DFT results

Crystal & Space group & Case & Method & Remark & Result & experimental value \\
\hline
Ca3UAs4 & I4/mmm & - & a photovoltaic cell's simulation (drift-diffusion, with HSE06's gap and AMSET on r²SCAN's bands) & - & PCE under a 450 nm laser 3.6 %; PV cell fill factor under monochromatic laser light at 450 nm 53 %; short-circuit responsivity under a 450 nm laser 360 mA/W; open-circuit voltage under 450 nm laser illumination 0.19 V & - \\
rhombohedral TaFe & R$\bar{3}$m & - & DFT-r2SCAN & - & magnetization μ_0M (r2SCAN) 0.00 T & - \\
trigonal SrAs$_2$O$_6$ & P$\bar{3}$1m & - & DFT-r2SCAN & - & bulk modulus 126 GPa & - \\
Sc6SbSe5 & C2/m & - & r²SCAN+rVV10 & - & formation energy per atom -1.71 eV/atom & - \\
orthorhombic MnGa$_2$F$_6$ & Pnma & (021)-oriented surface & r²SCAN+U & perhaps lowered by a distortion & E$_{surf}$ 0.43 J m-2 & - \\
KLiMn2Si4O12 & C2/m & - & r²SCAN+U & - & maximum local moment m$_{max}$ 3.26 μB; magnetic polarization J 0.00 T; E(lowest non-FM order) − E(FM) -60 meV per magnetic atom & - \\
tetragonal MnFe$_3$Si$_8$ & P4/mmm & - & DFT-r2SCAN & - & G-modulus 125 GPa; elastic modulus 309 GPa & - \\
X2-Y2SiO5 & C2/c & - & diffusion Monte Carlo on cohesion (with LDA's fixed nodes, against r²SCAN) & - & ΔE$_{coh}$ (DMC − DFT) 0.11 eV/atom & - \\
monoclinic Ra$_3$SrN$_2$F$_2$ & Cm & - & DFT-HSE06 & - & computed minimum direct band gap 1.81 eV & - \\
hexagonal KGdZn$_2$Ge$_2$ & P6$_3$/mmc & - & DFT-r2SCAN & - & atomic volume 24.1 Å³ per atom & - \\
CaZr2Ir2 & I4/mmm & (101) surface & DFT-r2SCAN & - & work function φ 2.83 eV & - \\
monoclinic Fe$_9$Co$_2$ & C2/m & - & DFT-r2SCAN & - & atomic volume 11.6 Å³ per atom & - \\
Ba3S4I2 & C2/m & - & diffusion Monte Carlo on cohesion (with LDA's fixed nodes, against r²SCAN+rVV10) & - & ΔE$_{coh}$ (DMC − DFT) -0.14 eV/atom & - \\
V2O3 & Ibca & - & r²SCAN+U & - & formation energy per atom -2.52 eV/atom & V2O3 (R-3c): formation enthalpy = -1238 kJ/mol, or -2.566 eV/atom (298 K) \\
YCoGa & Pnma & no spin & DFT-r2SCAN & - & formation energy per atom -0.41 eV/atom & - \\
hexagonal FeInO3 & P63/mmc & - & r²SCAN+U & - & spin-spiral energy gain over the lowest collinear state 12.1 meV per magnetic atom; spin-spiral wavelength λ 5 Å; angular deviation δθ from collinearity for the nearest twisted spin pair in the magnetic spiral 60 degrees; spin-spiral rotation angle per unit length 718 ° per nm & - \\